crystal  space group  system  theory  remark  result
MgNiO2  R-3m  temperature: 300  r²SCAN+U  without scattering by spins  lattice thermal conductivity along the most conductive direction at room temperature (BTE, r2SCAN+U) 27.40 W/m-K; κl,avg (300 K, isotopically pure, BTE, r²SCAN+U) 27.42 W/m-K; r2SCAN+U phonon thermal conductivity in the a direction at room temperature from Boltzmann transport theory 27.40 W/m-K; lattice thermal conductivity along the b axis at room temperature (BTE, r2SCAN+U) 27.40 W/m-K; lattice thermal conductivity along the c axis at room temperature (BTE, r2SCAN+U) 22.72 W/m-K
monoclinic IrO4V  C2/m, No. 12  temperature: 300, grain: 50  r²SCAN+U  -  lattice thermal conductivity along the most conductive direction at room temperature (BTE, r2SCAN+U) 16.25 W/m-K; κl,avg (300 K, isotopically pure, BTE, r²SCAN+U) 12.84 W/m-K; four-phonon scattering fraction for heat-carrying modes at room temperature from the Boltzmann transport equation with r2SCAN+U 11.3 %; mean free path at which the normalized cumulative κph reaches 0.5 at room temperature in r²SCAN+U BTE calculations 122.1 nm; r2SCAN+U phonon thermal conductivity in the a direction at room temperature from Boltzmann transport theory 13.76 W/m-K; lattice thermal conductivity along the b axis at room temperature (BTE, r2SCAN+U) 11.88 W/m-K
monoclinic Ca2Cu5O10Tm2  P21/c, No. 14  temperature: 300  r²SCAN+U  without scattering by spins  lattice thermal conductivity along the most conductive direction at room temperature (BTE, r2SCAN+U) 5.08 W/m-K; κl,avg (300 K, isotopically pure, BTE, r²SCAN+U) 4.35 W/m-K; r2SCAN+U phonon thermal conductivity in the a direction at room temperature from Boltzmann transport theory 3.90 W/m-K; lattice thermal conductivity along the b axis at room temperature (BTE, r2SCAN+U) 4.27 W/m-K; lattice thermal conductivity along the c axis at room temperature (BTE, r2SCAN+U) 5.04 W/m-K
BeWO4  P-43m  temperature: 300, grain: 20  r²SCAN+U  -  lattice thermal conductivity along the most conductive direction at room temperature (BTE, r2SCAN+U) 26.93 W/m-K; κl,avg (300 K, isotopically pure, BTE, r²SCAN+U) 27.23 W/m-K; four-phonon scattering fraction for heat-carrying modes at room temperature from the Boltzmann transport equation with r2SCAN+U 3.4 %; mean free path at which the normalized cumulative κph reaches 0.5 at room temperature in r²SCAN+U BTE calculations 108.2 nm; r2SCAN+U phonon thermal conductivity in the a direction at room temperature from Boltzmann transport theory 26.93 W/m-K; lattice thermal conductivity along the b axis at room temperature (BTE, r2SCAN+U) 26.93 W/m-K
orthorhombic Hf2MoO6  Pbcn, No. 60  temperature: 300  r²SCAN+U  without scattering by spins  lattice thermal conductivity along the most conductive direction at room temperature (BTE, r2SCAN+U) 9.10 W/m-K; κl,avg (300 K, isotopically pure, BTE, r²SCAN+U) 8.02 W/m-K; r2SCAN+U phonon thermal conductivity in the a direction at room temperature from Boltzmann transport theory 7.72 W/m-K; lattice thermal conductivity along the b axis at room temperature (BTE, r2SCAN+U) 6.92 W/m-K; lattice thermal conductivity along the c axis at room temperature (BTE, r2SCAN+U) 9.10 W/m-K
tetragonal CuK3O2  P41212, No. 92  temperature: 300  r²SCAN+U  -  lattice thermal conductivity along the most conductive direction at room temperature (BTE, r2SCAN+U) 0.97 W/m-K; κl,avg (300 K, isotopically pure, BTE, r²SCAN+U) 0.89 W/m-K; four-phonon scattering fraction for heat-carrying modes at room temperature from the Boltzmann transport equation with r2SCAN+U 14.0 %; mean free path at which the normalized cumulative κph reaches 0.5 at room temperature in r²SCAN+U BTE calculations 11.5 nm; r2SCAN+U phonon thermal conductivity in the a direction at room temperature from Boltzmann transport theory 0.97 W/m-K; lattice thermal conductivity along the b axis at room temperature (BTE, r2SCAN+U) 0.97 W/m-K